Simulation summary

crystal, case, functional, remark, result
molecular O2 interstitial defect in a-InGaZnO4 cooled at a rate of 270 K ps⁻¹, "at a site beside a void where it rests at charge 0 as a triplet O2 molecule, with O bonded to no metal, and O bonded to In at 2.52 Å, Fermi level at the conduction band minimum, against O2 gas", DFT-HSE06, "a learned potential made the glass; not checked against measurements, and a related check on crystals missed; without dispersion; one site in one model", E_f (q = 0) 0.93 eV; E_f (q = -1) 0.25 eV; E_f (q = -2) 0.09 eV
"OH-terminated m-HfO2(-111) (terminal OH: 2.3 nm⁻², bridging OH: 2.3 nm⁻²)", "O atom (bonded to H and C, and to Hf of the surface; donating an H bond to O) of intact adsorbed BuOH, coverage 0.76 per nm²", PBEsol ΔSCF on r2SCAN+rVV10 geometries, not checked against measurements, core-level O 1s binding-energy shift (relative to O bonded to H and C in gaseous BuOH) -0.77 eV
gas-phase dissociation SiMe2(CF3)⁺ → SiMe(CF3) + CH3⁺, -, ωB97M-V//ωB97X-D3(BJ), not checked against measurements, E_diss at 0 K 5.21 eV
amorphous Si3N4 with 4.3×10¹⁴ cm⁻² NH2 and 4.3×10¹⁴ cm⁻² NH, "reaction N-H* + Hf(NMe2)4 → N-Hf(NMe2)3* + HNMe2 (Hf(NMe2)4 = tetrakis(dimethylamido)hafnium) at a full inhibitor layer of trichloro(propyl)silane (bound by Si(nPr)Cl3 + H* → SiC3H7Cl2* + HCl; 2.6 per nm²), 1.16 nm² cell", HSE06-D3(BJ)//r2SCAN+rVV10, not checked against measurements; its edge-sharing tetrahedra may be unusually reactive; one patch of a glass that a learned potential made; the slab has a lower form, reaction energy from the separated reactants to the adsorbed products 1.19 eV